DFT results

r2SCAN run on Ru3 Si2 Ta1 (P4/mmm, no. 123) finished: ⟨V_Bader⟩(Ta) = 13.6 Å3, ⟨V_Bader⟩(Ru) = 15.9 Å3, ⟨V_Bader⟩(Si) = 9.6 Å3
r2SCAN run on Cr1 Ru2 (Cm, no. 8) finished: ⟨V_Bader⟩(Cr) = 10.4 Å3, ⟨V_Bader⟩(Ru) = 14.8 Å3
r2SCAN+rVV10 run on Ag1 Ga1 La2 Te5 (Cmc21, no. 36) finished: ⟨V_Bader⟩(Ag) = 21.1 Å3, ⟨V_Bader⟩(La) = 23.4 Å3, ⟨V_Bader⟩(Ga) = 17.0 Å3, ⟨V_Bader⟩(Te) = 37.6 Å3
r2SCAN+rVV10 run on As1 K1 Ni1 (C2/m, no. 12) finished: ⟨V_Bader⟩(K) = 22.1 Å3, ⟨V_Bader⟩(Ni) = 17.9 Å3, ⟨V_Bader⟩(As) = 33.4 Å3
r2SCAN+rVV10 run on Ag(C8H6ON4S)(PF6) (Cm, no. 8) finished: ⟨V_Bader⟩(Ag) = 19.9 Å3, ⟨V_Bader⟩(C) = 9.1 Å3, ⟨V_Bader⟩(P) = 2.1 Å3, ⟨V_Bader⟩(O) = 15.9 Å3, ⟨V_Bader⟩(N) = 13.1 Å3, ⟨V_Bader⟩(H) = 5.3 Å3
r2SCAN+rVV10 run on Rb2Sc2HfS6 (C2/m) finished: ⟨V_Bader⟩(Rb) = 27.3 Å3, ⟨V_Bader⟩(Sc) = 10.1 Å3, ⟨V_Bader⟩(Hf) = 12.2 Å3, ⟨V_Bader⟩(S) = 30.7 Å3
r2SCAN run on Ga1 Zn4 (C2/m, no. 12) finished: ⟨V_Bader⟩(Zn) = 14.9 Å3, ⟨V_Bader⟩(Ga) = 17.1 Å3
r2SCAN run on In1 Pd5 Zn4 (P4/mmm, no. 123) finished: ⟨V_Bader⟩(Pd) = 17.0 Å3, ⟨V_Bader⟩(Zn) = 11.2 Å3, ⟨V_Bader⟩(In) = 16.1 Å3
r2SCAN+rVV10 run on C9H6O4Zn (P21/c, no. 14) finished: ⟨V_Bader⟩(Zn) = 10.6 Å3, ⟨V_Bader⟩(H) = 6.3 Å3, ⟨V_Bader⟩(C) = 9.1 Å3, ⟨V_Bader⟩(O) = 15.2 Å3
r2SCAN run on Cr1 Rh1 Ti2 (P4/mmm, no. 123) finished: ⟨V_Bader⟩(Ti) = 10.2 Å3, ⟨V_Bader⟩(Cr) = 15.8 Å3, ⟨V_Bader⟩(Rh) = 21.4 Å3
r2SCAN run on Ir1 Rh1 (C2/m, no. 12) finished: ⟨V_Bader⟩(Rh) = 13.2 Å3, ⟨V_Bader⟩(Ir) = 14.7 Å3
r2SCAN+U run on Ca1 In1 Mo2 O8 (I-4, no. 82) finished: ⟨V_Bader⟩(Ca) = 11.0 Å3, ⟨V_Bader⟩(In) = 11.5 Å3, ⟨V_Bader⟩(Mo) = 10.0 Å3, ⟨V_Bader⟩(O) = 12.9 Å3
r2SCAN run on Mg3P2 (P42/nmc) finished: ⟨V_Bader⟩(Mg) = 6.7 Å3, ⟨V_Bader⟩(P) = 44.3 Å3
r2SCAN+U+rVV10 run on Rb3LiMn2Cl8 (P-3m1) finished: ⟨V_Bader⟩(Rb) = 28.9 Å3, ⟨V_Bader⟩(Li) = 3.6 Å3, ⟨V_Bader⟩(Mn) = 13.8 Å3, ⟨V_Bader⟩(Cl) = 34.7 Å3
r2SCAN run on La4Ag3 (I4/mmm) finished: ⟨V_Bader⟩(La) = 30.5 Å3, ⟨V_Bader⟩(Ag) = 28.6 Å3
r2SCAN+U run on Ca2 Mn3 O12 Sr2 Ti1 (Pm, no. 6) finished: ⟨V_Bader⟩(Sr) = 14.4 Å3, ⟨V_Bader⟩(Ca) = 11.3 Å3, ⟨V_Bader⟩(Mn) = 6.6 Å3, ⟨V_Bader⟩(Ti) = 6.6 Å3, ⟨V_Bader⟩(O) = 11.7 Å3
r2SCAN+rVV10 run on C32H32ClN4O4Ru2 (I-4, no. 82) finished: ⟨V_Bader⟩(N) = 14.6 Å3, ⟨V_Bader⟩(H) = 6.2 Å3, ⟨V_Bader⟩(Ru) = 12.6 Å3, ⟨V_Bader⟩(C) = 10.3 Å3, ⟨V_Bader⟩(O) = 14.8 Å3, ⟨V_Bader⟩(Cl) = 28.1 Å3
r2SCAN run on Y4Ni2InSn4 (C2/m) finished: ⟨V_Bader⟩(Y) = 17.3 Å3, ⟨V_Bader⟩(Ni) = 17.5 Å3, ⟨V_Bader⟩(In) = 31.7 Å3, ⟨V_Bader⟩(Sn) = 29.6 Å3
r2SCAN+U+rVV10 run on C1 Fe1 O5 (P1, no. 1) finished: ⟨V_Bader⟩(Fe) = 8.3 Å3, ⟨V_Bader⟩(C) = 3.0 Å3, ⟨V_Bader⟩(O) = 12.7 Å3
r2SCAN+rVV10 run on ZnInSnSe4 (Imma) finished: ⟨V_Bader⟩(Zn) = 15.5 Å3, ⟨V_Bader⟩(In) = 16.6 Å3, ⟨V_Bader⟩(Sn) = 19.1 Å3, ⟨V_Bader⟩(Se) = 31.1 Å3
r2SCAN+rVV10 run on C12H14Cl2 (P21/c, no. 14) finished: ⟨V_Bader⟩(C) = 9.1 Å3, ⟨V_Bader⟩(H) = 6.4 Å3, ⟨V_Bader⟩(Cl) = 28.4 Å3
r2SCAN+rVV10 run on Br6 In1 Pa1 (C2/m, no. 12) finished: ⟨V_Bader⟩(In) = 31.1 Å3, ⟨V_Bader⟩(Pa) = 19.0 Å3, ⟨V_Bader⟩(Br) = 40.0 Å3
r2SCAN run on Co1 H8 Li2 Pr1 (P-3m1, no. 164) finished: ⟨V_Bader⟩(Li) = 3.2 Å3, ⟨V_Bader⟩(Pr) = 19.3 Å3, ⟨V_Bader⟩(Co) = 10.9 Å3, ⟨V_Bader⟩(H) = 7.9 Å3
r2SCAN run on Au2 Ba1 Ga5 (C2/m, no. 12) finished: ⟨V_Bader⟩(Ba) = 25.8 Å3, ⟨V_Bader⟩(Au) = 25.5 Å3, ⟨V_Bader⟩(Ga) = 18.0 Å3